Simulation summary

compound	space group	method	remark	maximum zone-center phonon frequency (no LO-TO splitting) [1/cm]
Al1 N4 Sc2 Y1	#8	GGA-PBEsol	without LO-TO splitting	643
Ga1 In2 Sb3	#156	SevenNet-0 (machine-learned potential)	without LO-TO splitting	167
Ga2CO	R3m	GGA-PBEsol	without LO-TO splitting	666
In6P3Sb2As	Cm	SevenNet-0 (machine-learned potential)	without LO-TO splitting	286
Br2 P1 Rb1 Ti1	#187	GGA-PBEsol	without LO-TO splitting	324
ordered In0.4Ga0.4Al0.2As	#160	GGA-PBEsol	without LO-TO splitting	359
W2MoS5Se	Cm	PET-OMat-S+D3(BJ) (machine-learned potential)	without LO-TO splitting	431
Pd1 Pt1 Te4	#14	PET-MAD-S 1.6 (machine-learned potential)	without LO-TO splitting	151
Co2 Mn1 P2 W1	#31	SevenNet-l3i5 (machine-learned potential)	without LO-TO splitting	422
Fe1 Ni4 Pd2	#12	EAM (force field)	without LO-TO splitting	273
CoCuAl2	Cmmm	DFT-LDA	without LO-TO splitting	425
ZrMoS4	Pmmn	DFT-LDA	without LO-TO splitting	397
C1 Hf2 N2 Ti1	#44	PET-OMat-S (machine-learned potential)	without LO-TO splitting	628
TiNiGe2	Pmn21	PET-OMat-S (machine-learned potential)	without LO-TO splitting	294
Al4 Cu1 Pt1	#166	PET-OMAD-S (machine-learned potential)	without LO-TO splitting	292
Al3 Cu2 Ni2	#12	EAM (force field)	without LO-TO splitting	287
Al1 C2 V1	#186	GGA-PBEsol	without LO-TO splitting	846
MnFe2	P-3m1	MEAM (force field)	without LO-TO splitting	256
Hf1 Mo1 N2	#187	SevenNet-l3i5 (machine-learned potential)	without LO-TO splitting	538
Ag2 Al5 Cu3	#12	PET-OMat-S (machine-learned potential)	without LO-TO splitting	330
ordered Sb2Se1.5Te1.5	#31	PET-MAD-S 1.6+D3(BJ) (machine-learned potential)	without LO-TO splitting	210
Mo1 N3 W2	#187	GGA-PBEsol	without LO-TO splitting	501
Cd1 Pb1 Te2	#166	GGA-PBEsol	without LO-TO splitting	113
Bi2 Mn1 Se2 Te2	#160	MACE-MPA-0+D3(BJ) (machine-learned potential)	without LO-TO splitting	180